Calculated properties

Compound & Case & Method & Remark & log10 of the rate constant from the adsorbed state in s⁻¹ at 250 °C \\
\hline
amorphous HfO$_2$ with 6.7×10¹⁴ OH/cm² & reaction HfCl4 → HfCl3* + Cl* at a full inhibitor layer of butyltrihydroxysilane (bound by Si(nBu)(OH)3 + OH* → SiC4H11O3* + H2O; 4.2 per nm²), surface cell area 1.19 nm², p = 10 Pa & transition-state theory on HSE06-D3(BJ)//r2SCAN+rVV10 & not checked against measurements; a lower path may exist; from a constrained structure, not a true saddle; one patch of a glass that a learned potential made; the reference layer relaxed to a lower form; the top is only an upper limit; the top may be a constrained point on the way into the layer; with estimated vibrations & 2.5 \\
amorphous SiO$_2$ with 4.1×10¹⁴ OH/cm² & reaction Mo(MeCp)(CO)2(NO) → Mo(MeCp)(CO)(NO)* + CO (Mo(MeCp)(CO)2(NO) = dicarbonyl(methylcyclopentadienyl)(nitrosyl)molybdenum) at a full inhibitor layer of acetic acid (bound by AcOH + OH* → C2H3O2* + H2O; 3.4 per nm²), surface cell area 1.45 nm², p = 10 Pa & transition-state theory on ωB97M-V//r2SCAN+rVV10 & not checked against measurements; an unconfirmed saddle; one patch of a glass that a learned potential made; the slab has a lower form; with estimated vibrations & -4.2 \\
clean W(110) surface & reaction MoCp2H2 → C10H11Mo* + H* (by C-H scission; MoCp2H2 = bis(cyclopentadienyl)dihydridomolybdenum) at a full inhibitor layer of aniline (bound by aniline → C6H6N* + ½ H2; 2.7 per nm²), surface cell area 1.48 nm², p = 10 Pa & transition-state theory on optB88-vdW//r2SCAN+rVV10 & not checked against measurements; an unconfirmed saddle; the inhibitors move aside, over an unknown barrier; with estimated vibrations & -0.6 \\
clean Ru(0001) surface & reaction Ru(tmm)(CO)3 → C7H5O3Ru* + H* (by C-H scission; Ru(tmm)(CO)3 = tricarbonyl(trimethylenemethane)ruthenium) at a full inhibitor layer of (dimethylamino)dimethyl(octyl)silane (bound by SiMe2(nOct)(NMe2) → SiC12H28N* + ½ H2; 1.9 per nm²), less one molecule per cell,, surface cell area 1.57 nm², p = 10 Pa & transition-state theory on optB88-vdW//r2SCAN+rVV10 & not checked against measurements; from a constrained structure, not a true saddle; the reference layer relaxed to a lower form; the top may be a constrained point on the way into the layer; with estimated vibrations & 11.1 \\